{"formula": "non-crystalline SiO₂ with 4.1 F atoms per square nanometre", "case": "etch step (*O)SiF3 + Cl2(g) → *OCl + SiClF3(g) (Cl2 breaking the last Si-O back bond; once the site has reacted with 1 HF), starting geometry around one Si atom: Si-F bonds of 1.56, 1.56 and 1.57 Å, Si-O bond of 1.60 Å, in a cell of 1.45 nm²", "xc": "transition-state theory on RPBE//r2SCAN+rVV10", "remark": "r2SCAN+rVV10 missed its lab check on barriers; a lower path may exist; one patch of a glass that a learned potential made; one site of one small amorphous model; the surface is metastable, as it has a lower form", "log10 of the rate of crossing the barrier in s⁻¹ (from the gas at 1 Torr, per free site, 25 °C)": -58.7, "log10 of the rate of crossing the barrier in s⁻¹ (from the gas at 1 Torr, per free site, 250 °C)": -32.5, "log10 of the rate of crossing the barrier in s⁻¹ (from the gas at 1 Torr, per free site, 600 °C)": -18.5}